According to PET-MAD-S 1.6 (machine-learned potential), HfZr2TiSi4 in Pmm2 has an average volume per atom of 17 A^3/atom.
According to GGA-PBE, Cd3GeIn2O8 in Cm, monoclinic has an a of 18.32 angstrom, a b of 3.401 angstrom, a c-axis length of 6.374 angstrom, a D_calc of 6.460 g/cm³, an average nearest-neighbor distance of 2.062 angstrom and a ∠(a, c) of the conventional cell of 96.53 deg.
At the PET-OMat-S+D3(BJ) (machine-learned potential) level, AlGa2In2P5 in C222, orthorhombic shows a polycrystalline shear modulus in the Voigt-Reuss-Hill approximation of 39.20 GPa, an E_VRH of 100.2 GPa, a maximum phonon frequency at Γ (simulation cell) of 432.3 cm^-1, an energy relative to the Imm2 ordering of 0.386 meV/atom, a Poisson's ratio (Voigt–Reuss–Hill average) of 0.278 and an empirical-model Hv of 5.920 GPa.
At the GGA-PBEsol level, AuInN2Sr4 in Amm2, orthorhombic (ε_[100] = +1.2%, uniaxial) (remark: doubtful) shows a D(E) averaged from about 0.2 eV below to about 0.2 eV above EF of 0.265 states/eV per atom.
At the r2SCAN meta-GGA level, Al2MoW in C2/m, monoclinic (+2% biaxial strain parallel to (001), zero out-of-plane strain) shows an average nearest-neighbor distance of 2.721 angstrom, a shortest W–X distance (X in the first shell) of 2.721 angstrom and a longest W bond length in the first coordination shell of 3.298 angstrom.
According to DFT-LDA, GeSi7 in R3m, rhombohedral (-3% equibiaxial strain in (0001)) (remark: doubtful: the gap is so narrow that the bands may be crossed or inverted) has a theoretical direct gap Eg,dir of 1.507 eV.
According to GGA-PBEsol, Cs2I6LiSb in Fm-3m, cubic (external pressure of 1.5 GPa) has a theoretical direct gap Eg,dir of 2.171 eV.
According to r2SCAN meta-GGA, In2GaAlO6 in R3 (+2.25% uniaxial strain along [0001]) has a theoretical energy band gap of 2.4 eV.